DFT results

formula  symmetry  case  functional  remark  result
mullite-type Bi$_2$Al$_4$O$_9$  -  under biaxial strain of -1.5% in the (001) plane  PET-OMat-S+D3(BJ) (machine-learned potential)  -  energy relative to the unstrained cell 4.466 meV/atom; mean in-plane stress, positive in tension -4.040 GPa
Ge$_3$Sn$_3$N$_8$  P-6, No. 174  under biaxial strain of +1.2% in the (0001) plane  PBE  -  energy relative to the unstrained cell 2.939 meV/atom; mean in-plane stress, positive in tension 2.874 GPa
rutile GeO$_2$  P4$_2$/mnm, No. 136  under biaxial strain of -0.5% in the (001) plane  PBE  -  energy relative to the unstrained cell 0.612 meV/atom; mean in-plane stress, positive in tension -1.707 GPa
MnZnO$_2$  P3m1, No. 156  under biaxial strain of +1.5% in the (0001) plane  SevenNet-l3i5 (machine-learned potential)  -  energy relative to the unstrained cell 2.303 meV/atom; mean in-plane stress, positive in tension 1.833 GPa
InGa$_5$AlSb$_7$  R3m, No. 160  under biaxial strain of +2.4% in the (10-10) plane, other dimensions fixed  PET-MAD-S 1.6 (machine-learned potential)  -  energy relative to the unstrained cell 11.71 meV/atom; mean in-plane stress, positive in tension 2.487 GPa
LiNbSO  Pmm2  -2.4% uniaxial strain along [100], other dimensions held  MACE-MPA-0 (machine-learned potential)  -  energy relative to the unstrained cell 4.243 meV/atom; uniaxial stress, positive in tension -3.639 GPa
LuGaO$_3$  P3m1, No. 156  under biaxial strain of -1.2% in the (0001) plane  MACE-MPA-0+D3(BJ) (machine-learned potential)  -  energy relative to the unstrained cell 3.591 meV/atom; mean in-plane stress, positive in tension -4.011 GPa
ZrSi$_2$N$_4$  Pm, No. 6  under uniaxial strain of +2% in the [100] direction, other dimensions fixed  PET-OMAD-S (machine-learned potential)  -  energy relative to the unstrained cell 2.345 meV/atom; uniaxial stress, positive in tension 2.847 GPa
Sn2Ge5Si  P3m1  +0.75% uniaxial strain along [0001]  PET-OMat-S (machine-learned potential)  -  energy relative to the unstrained cell 0.499 meV/atom; uniaxial stress, positive in tension 0.790 GPa
Hf$_2$Ge  I4/mcm, No. 140  under biaxial strain of +1% in the (001) plane  MACE-MPA-0 (machine-learned potential)  -  energy relative to the unstrained cell 3.316 meV/atom; mean in-plane stress, positive in tension 2.704 GPa
Cd$_4$Te$_3$Se  P-43m, No. 215  under biaxial strain of -1% in the (111) plane  bond-order (force field)  -  energy relative to the unstrained cell 1.560 meV/atom; mean in-plane stress, positive in tension -0.770 GPa
ZrO$_2$  P4$_2$/nmc, No. 137  under biaxial strain of -2.4% in the (001) plane  CHGNet 0.3.0 (machine-learned potential)  -  energy relative to the unstrained cell 17.70 meV/atom; mean in-plane stress, positive in tension -10.48 GPa
NbP  I4$_1$md, No. 109  under biaxial strain of -1% in the (001) plane  PBE  -  energy relative to the unstrained cell 3.977 meV/atom; mean in-plane stress, positive in tension -3.810 GPa
Rb2Cr2O7  C2/c  +3% uniaxial strain along [010]  LDA  -  energy relative to the unstrained cell 1.283 meV/atom; uniaxial stress, positive in tension 1.011 GPa
ZrHf$_2$NbN$_4$  Cmmm, No. 65  under uniaxial strain of +2.4% in the [010] direction, other dimensions fixed  MACE-MPA-0 (machine-learned potential)  -  energy relative to the unstrained cell 9.795 meV/atom; uniaxial stress, positive in tension 10.72 GPa
HfZr$_3$O$_8$  I-42m, No. 121  under biaxial strain of -0.75% in the (110) plane  PBEsol  -  energy relative to the unstrained cell 1.191 meV/atom; mean in-plane stress, positive in tension -2.293 GPa
LaZn5  P6/mmm  -2.4% biaxial strain in the (0001) plane  PBEsol  doubtful  energy relative to the unstrained cell 11.14 meV/atom
wurtzite CuH  -  under biaxial strain of +1% in the (10-10) plane  PBEsol  -  energy relative to the unstrained cell 0.572 meV/atom; mean in-plane stress, positive in tension 1.440 GPa
SiGe  P-6m2, No. 187  under biaxial strain of -0.8% in the (0001) plane  MACE-MPA-0 (machine-learned potential)  -  energy relative to the unstrained cell 1.630 meV/atom; mean in-plane stress, positive in tension -1.514 GPa
BaTi$_2$O$_5$  C2/m, No. 12  under biaxial strain of +3% in the (001) plane, other dimensions fixed  PBE  doubtful  energy relative to the unstrained cell 22.35 meV/atom
CdZnS2  R3m  +1.12% shear strain between [11-20] and [1-100]  Stillinger-Weber (force field)  -  energy relative to the unstrained cell 0.384 meV/atom; shear stress 0.475 GPa
Mg$_3$SbBi  P3m1, No. 156  under biaxial strain of +0.8% in the (0001) plane  PBEsol  -  energy relative to the unstrained cell 0.977 meV/atom; mean in-plane stress, positive in tension 0.717 GPa
HfWO$_5$  Pm, No. 6  under biaxial strain of +4.5% in the (100) plane, other dimensions fixed  MACE-MPA-0 (machine-learned potential)  doubtful  energy relative to the unstrained cell 76.20 meV/atom; mean in-plane stress, positive in tension 16.85 GPa
Pb$_2$ZrTiO$_6$  Pmm2, No. 25  shear strain of +3% between the [001] and [100] directions  MACE-MPA-0+D3(BJ) (machine-learned potential)  -  energy relative to the unstrained cell 0.154 meV/atom; shear stress 0.711 GPa